[harmonic transition-state theory on optB88-vdW//rev-vdW-DF2] the reaction Ti(NH)I2* + H* → Ti(NH)I* + HI* on N/Ti-terminated TiN(100) (remark: the same calculation in rev-vdW-DF2 missed its lab check on barriers; only an estimate, as no saddle converged): log10 of the forward rate constant in s⁻¹ at 200 °C, per site at unit coverages = -8.9, log10 of the forward rate constant in s⁻¹ at 300 °C, per site at unit coverages = -5.1, log10 of the forward rate constant in s⁻¹ at 400 °C, per site at unit coverages = -2.3, log10 of the reverse rate constant in s⁻¹ at 300 °C, per site at unit coverages = 12.8
[transition-state theory on optB88-vdW//r²SCAN+rVV10] clean Mo(110), reaction MoCl5 → MoCl4* + Cl* at a full inhibitor layer of butyl(dimethylamino)dimethylsilane (bound by SiMe2(nBu)(NMe2) → SiC8H20N* + ½ H2; 2.0 per nm²), at a gas pressure of 10 Pa, in a 1.54 nm² simulation cell (remark: not checked against measurements; an upper limit; the inhibitors move aside, over an unknown barrier; with estimated vibrations): decadic logarithm of the reaction probability per incident molecule at 400 °C = 0.0
[r²SCAN on r²SCAN+rVV10 geometries] substitutional gadolinium at the Zr site in the 180° polarization domain wall lying on (010) in Pca2_1 ZrO2, unflipped tetragonal distortion, zero polar-layer shift across the wall, q = -1, defect at x = 0, y = 0, z = 0 of the nonpolar parent cell, areal density 1/(54 Å²) on the wall, wall migration with oxygen remaining in the same tetrahedral hole (remark: not checked against measurements; the wall slides freely from some places; uncorrected for its images' field, which can attract the wall): migration barrier for the domain-wall step through the defect, easier direction = 0.091 eV, barrier to the wall stepping through the defect in the less favorable direction = 0.190 eV, highest overall energy barrier for domain-wall motion past the defect in the easier direction = 0.232 eV, overall DW propagation barrier across the defect site (harder direction) = 0.309 eV
[ωB97M-V/SMD//B3LYP-D4 with no outer waters] [In(C3H4N2)2(H2O)4]3+ in water, octahedral, singlet, ligand bound by 2 ring N, protonated at ring N ×2; ligand, in any protonation state: imidazole: orbital energy of the HOMO = -9.671 eV, E_LUMO (possibly a diffuse state) = 0.139 eV, ΔG_solv (implicit solvent) = -1611.7 kJ/mol, electric dipole moment with respect to the center of mass = 3.18 D
[HSE06] an interstitial O2 molecule in amorphous In-Zn oxide (In:Zn = 2:1), at a site beside a void where it rests at charge 0 as a triplet O2 molecule, with O bonded to Zn at 2.20 Å, and O bonded to Zn at 2.22 Å, Fermi level at the conduction band minimum, against O2 gas (remark: a learned potential made the glass; not checked against measurements, and a related check on crystals missed; without dispersion; one site in one model): defect formation energy E^f[X^q] for q = 0 = 1.47 eV, defect formation energy E^f[X^q] for q = -2 = -0.06 eV
[r²SCAN] orthorhombic nickel monosilicide (No. 62), Ni-vacancy-assisted migration of Ni-site Au, path: the lowest for long-range travel along one line (remark: a rival form or path lies close; not checked against measurements): lowest eigenvalue of the saddle-point elastic dipole tensor relative to the orientation-averaged ground state (positive for lattice expansion) = -0.1 eV, middle eigenvalue of ΔP = P_saddle − ⟨P_ground state⟩, with ⟨ ⟩ the average over orientations (positive for lattice expansion) = 3.4 eV, maximum eigenvalue of the elastic dipole difference P_saddle − ⟨Pgs⟩, with ⟨ ⟩ the average over orientations (positive = expansive) = 6.3 eV
[r²SCAN] amorphous indium gallium zinc oxide with In:Ga:Zn = 5:1:3 (remark: a learned potential made the glass): average In–O bond distance = 2.184 Å, average Ga–O bond distance = 1.882 Å, average Zn–O bond distance = 2.014 Å, average coordination number of In = 5.53, average coordination number of Ga = 4.27, average coordination number of Zn = 4.24
[LAK] TaBe12 (I4/mmm), r2SCAN structure: ⟨vF⟩ = 7.68 ×10⁵ m/s
[PBE0-D3(BJ)//ωB97X-D3(BJ)] fragmentation of an isolated Ru(CO)4 molecule into Ru(CO)3⁻ and CO upon electron attachment (remark: not checked against measurements): thermodynamic threshold energy at 0 K = 0.01 eV
[r²SCAN+rVV10] vacuum-separated HfO2 (011) slab containing 16 cation planes and constructed from the non-centrosymmetric orthorhombic structure (space group Pca2_1), polar axis along c, clean surfaces, labeled by the as-cut polarization (remark: this method missed its lab check; the film left that phase as it relaxed, and what it became depends on the search; the phase may yet survive in DFT; a lower form may have been missed): interlayer relaxation between cation layers 13 and 14 relative to the bulk (numbered from the positive polar surface) = -27.9 %, interlayer relaxation between cation layers 14 and 15 relative to the bulk (numbered from the positive polar surface) = 40.2 %, interlayer relaxation between cation layers 15 and 16 relative to the bulk (numbered from the positive polar surface) = -36.3 %
[B2GP-PLYP-D3(BJ)//ωB97X-D3(BJ)] the gas-phase ion-pair formation e⁻ + Ta(GeH3)Cl4 → TaCl4⁺ + GeH3⁻ + e⁻ (remark: not checked against measurements): thermodynamic threshold energy at 0 K = 7.54 eV
[rev-vdW-DF2] SiFI adsorbed on Si-terminated hexagonal MoSi2(10-11) (remark: the surface itself rearranges): shortest Si-Si bond length at the adsorbate/surface interface = 2.38 Å, minimum bond length from adsorbed-species silicon to surface molybdenum = 2.47 Å, minimum bond length from adsorbed-species iodine to surface silicon = 2.81 Å, r(F–Si) within the adsorbate = 1.62 Å, r(Si–I) within the adsorbate = 2.70 Å